Calculated properties

cubic CsPbBr3 in Pm-3m, at 1.5 GPa
functional: DFT (PBE)
calculated lowest direct bandgap: 1.248 eV